[PBEsol on r2SCAN+rVV10 geometries] Zr-substituted perovskite SrTiO3 (1 Zr on Ti sites per 4 formula units), (001) film at +2% biaxial strain, space group P1, pseudocubic axes a ≤ b (remark: not checked against measurements; for one orientation of the dopants): average strontium Born charge along a = 2.56 e, bb component of the Born effective charge tensor averaged over Sr sites = 2.57 e, average c-axis Born charge of strontium = 2.49 e, average zirconium Born charge along a = 6.39 e, bb component of the Born effective charge tensor averaged over Zr sites = 6.39 e, average c-axis Born charge of zirconium = 6.51 e
[PBEsol on r2SCAN+rVV10 geometries] perovskite SrTiO3 with 1 Sr vacancy and 1 O vacancy in 8 formula units, lowest arrangement found, stress-free, space group Cm, pseudocubic axes a ≤ b ≤ c (remark: not checked against measurements): average strontium Born charge along a = 2.48 e, bb component of the Born effective charge tensor averaged over Sr sites = 2.48 e, average c-axis Born charge of strontium = 2.59 e, average titanium Born charge along a = 6.79 e, bb component of the Born effective charge tensor averaged over Ti sites = 6.79 e, average c-axis Born charge of titanium = 6.39 e
[PBEsol on r2SCAN+rVV10 geometries] SrTiO3 with the perovskite structure, (110) film at +0.5% biaxial strain, space group P1, pseudocubic axes a ≤ b (remark: not checked against measurements; its symmetry isn't settled): average strontium Born charge along a = 2.54 e, bb component of the Born effective charge tensor averaged over Sr sites = 2.55 e, average c-axis Born charge of strontium = 2.55 e, average titanium Born charge along a = 7.14 e, bb component of the Born effective charge tensor averaged over Ti sites = 7.12 e, average c-axis Born charge of titanium = 6.84 e
[PBEsol on r2SCAN+rVV10 geometries] RP-type layered perovskite Sr3Ti2O7, (001) film at -3% biaxial strain, space group Ccce, the ideal Ruddlesden-Popper cell's axes a ≤ b (remark: not checked against measurements): average strontium Born charge along a = 2.45 e, bb component of the Born effective charge tensor averaged over Sr sites = 2.45 e, average c-axis Born charge of strontium = 2.69 e, average titanium Born charge along a = 7.34 e, bb component of the Born effective charge tensor averaged over Ti sites = 7.34 e, average c-axis Born charge of titanium = 5.44 e
[PBEsol on r2SCAN+rVV10 geometries] perovskite SrTiO3 with 1 Ga for Ti and 1 F for O in 8 formula units, lowest arrangement found, stress-free, space group Pm, pseudocubic axes a ≤ b ≤ c (remark: not checked against measurements; its symmetry isn't settled): average strontium Born charge along a = 2.51 e, bb component of the Born effective charge tensor averaged over Sr sites = 2.55 e, average c-axis Born charge of strontium = 2.59 e, average titanium Born charge along a = 6.94 e, bb component of the Born effective charge tensor averaged over Ti sites = 6.95 e, average c-axis Born charge of titanium = 6.47 e
[PBEsol on r2SCAN+rVV10 geometries] Hf-substituted perovskite SrTiO3 (4 Hf on Ti sites per 8 formula units), one quasi-random cell, stress-free, space group Cc, pseudocubic axes a ≤ b ≤ c (remark: not checked against measurements): average strontium Born charge along a = 2.48 e, bb component of the Born effective charge tensor averaged over Sr sites = 2.56 e, average c-axis Born charge of strontium = 2.56 e, average titanium Born charge along a = 6.38 e, bb component of the Born effective charge tensor averaged over Ti sites = 6.10 e, average c-axis Born charge of titanium = 6.10 e
[PBEsol on r2SCAN+rVV10 geometries] perovskite SrHfO3 with 1 Si for Hf in 8 formula units, stress-free, space group R-3, pseudocubic axes a ≤ b ≤ c (remark: not checked against measurements): average strontium Born charge along a = 2.54 e, bb component of the Born effective charge tensor averaged over Sr sites = 2.54 e, average c-axis Born charge of strontium = 2.54 e, average hafnium Born charge along a = 5.66 e, bb component of the Born effective charge tensor averaged over Hf sites = 5.66 e, average c-axis Born charge of hafnium = 5.66 e
[PBEsol on r2SCAN+rVV10 geometries] Ruddlesden-Popper Sr3Ti2O7 with 1 La for Sr and 1 Na for Sr in 2 formula units, lowest arrangement found, stress-free, space group P1, the ideal Ruddlesden-Popper cell's axes a ≤ b (remark: not checked against measurements): average strontium Born charge along a = 2.41 e, bb component of the Born effective charge tensor averaged over Sr sites = 2.44 e, average c-axis Born charge of strontium = 2.82 e, average lanthanum Born charge along a = 4.29 e, bb component of the Born effective charge tensor averaged over La sites = 4.21 e, average c-axis Born charge of lanthanum = 3.56 e
[PBEsol on r2SCAN+rVV10 geometries] perovskite SrTiO3 with 4 Ca for Sr in 8 formula units, one quasi-random cell, (001) film at +2% biaxial strain, space group Pm, pseudocubic axes a ≤ b (remark: not checked against measurements; for one orientation of the dopants): average strontium Born charge along a = 2.67 e, bb component of the Born effective charge tensor averaged over Sr sites = 2.58 e, average c-axis Born charge of strontium = 2.45 e, average calcium Born charge along a = 2.49 e, bb component of the Born effective charge tensor averaged over Ca sites = 2.57 e, average c-axis Born charge of calcium = 2.55 e
[PBEsol on r2SCAN+rVV10 geometries] Ruddlesden-Popper Sr4Ti3O10 supercell (2 f.u.) in which Hf replaces 1 of the Ti atoms, stress-free, space group C2/m, the ideal Ruddlesden-Popper cell's axes a ≤ b (remark: not checked against measurements): average strontium Born charge along a = 2.45 e, bb component of the Born effective charge tensor averaged over Sr sites = 2.44 e, average c-axis Born charge of strontium = 2.68 e, average titanium Born charge along a = 6.92 e, bb component of the Born effective charge tensor averaged over Ti sites = 6.93 e, average c-axis Born charge of titanium = 6.04 e
[PBEsol on r2SCAN+rVV10 geometries] perovskite SrTiO3 with 2 In for Ti and 1 O vacancy in 8 formula units, lowest arrangement found, stress-free, space group P1, pseudocubic axes a ≤ b ≤ c (remark: not checked against measurements): average strontium Born charge along a = 2.46 e, bb component of the Born effective charge tensor averaged over Sr sites = 2.58 e, average c-axis Born charge of strontium = 2.54 e, average indium Born charge along a = 3.89 e, bb component of the Born effective charge tensor averaged over In sites = 3.29 e, average c-axis Born charge of indium = 4.18 e
[PBEsol on r2SCAN+rVV10 geometries] SrTiO3 in the perovskite structure with 1 Zn and 2 La substituting for Ti and Sr, respectively, per 8 f.u., lowest arrangement found, stress-free, space group P1, pseudocubic axes a ≤ b ≤ c (remark: not checked against measurements): average strontium Born charge along a = 2.58 e, bb component of the Born effective charge tensor averaged over Sr sites = 2.55 e, average c-axis Born charge of strontium = 2.66 e, average lanthanum Born charge along a = 4.01 e, bb component of the Born effective charge tensor averaged over La sites = 4.40 e, average c-axis Born charge of lanthanum = 4.21 e